We ran RPBE//rev-vdW-DF2 on the reaction Ru(CH2CHCHCH2)(CO)3(g) + 11 O3(g) → Ru(s) + 4 CO2(g) + 3 CO(g) + 11 O2(g) + 3 H2O(g) (remark: this method missed its lab check, putting depositions too far uphill) and found that its electronic reaction energy ΔE_r is -36.80 eV, its free energy of reaction, ΔG_r, at 200 °C and a partial pressure of 1 bar for each gas is -42.92 eV, its free energy of reaction, ΔG_r, at 300 °C and a partial pressure of 1 bar for each gas is -44.20 eV and its free energy of reaction, ΔG_r, at 400 °C and a partial pressure of 1 bar for each gas is -45.45 eV.
When the reaction Sc(MeCp)3(g) + 3 Al(CH3)3(g) → Al3Sc(s) + 9/2 cyclo[C(CH2)CHCHCHCH](g) + 21/2 H2(g) is calculated with optB88-vdW//rev-vdW-DF2 (remark: this method missed its lab check, putting depositions too far uphill), the electronic reaction energy ΔE_r is 11.56 eV, the free energy of reaction, ΔG_r, at 200 °C and a partial pressure of 1 bar for each gas is 4.11 eV, the free energy of reaction, ΔG_r, at 300 °C and a partial pressure of 1 bar for each gas is 2.95 eV and the free energy of reaction, ΔG_r, at 400 °C and a partial pressure of 1 bar for each gas is 1.78 eV.
When the reaction Mo(acac)3(g) + 9/4 Zn(C2H5)2(g) → Mo(s) + 9/4 Zn(g) + 9/4 CHCCCH(g) + 9/2 C2H4(g) + 6 CO(g) + 21/2 H2(g) (acac: acetylacetonate) is calculated with r²SCAN+rVV10//rev-vdW-DF2 (remark: this method missed its lab check, putting depositions too far uphill), the electronic reaction energy ΔE_r is 29.22 eV, the free energy of reaction, ΔG_r, at 200 °C and a partial pressure of 1 bar for each gas is 11.43 eV, the free energy of reaction, ΔG_r, at 300 °C and a partial pressure of 1 bar for each gas is 8.35 eV and the free energy of reaction, ΔG_r, at 400 °C and a partial pressure of 1 bar for each gas is 5.25 eV.
We ran RPBE//rev-vdW-DF2 on the reaction Al(CH3)3(g) + RuO4(g) + 9/2 H2(g) → RuAl(s) + C2H6(g) + CH4(g) + 4 H2O(g) (remark: this method missed its lab check, putting depositions too far uphill) and found that its electronic reaction energy ΔE_r is -8.53 eV, its free energy of reaction, ΔG_r, at 200 °C and a partial pressure of 1 bar for each gas is -7.36 eV, its free energy of reaction, ΔG_r, at 300 °C and a partial pressure of 1 bar for each gas is -7.30 eV and its free energy of reaction, ΔG_r, at 400 °C and a partial pressure of 1 bar for each gas is -7.22 eV.